Calculated properties

[HSE03] Ni8Sn [I4/mmm], -1.5% biaxial strain in the (001) plane: computed energy band gap = 0.00 eV
[r2SCAN] Ag5Sn [R32], (10-10)-plane biaxial strain: +3.6%, cell clamped out of plane (remark: without LO-TO splitting): highest phonon wavenumber at q = 0 (without LO–TO splitting) = 122 cm^-1
[SG4] CuCd [Pnma]: mean atomic volume = 15.6 Å³ per atom
[r2SCAN] BaAgZn2 [R-3m]: mean atomic volume = 25.7 Å³ per atom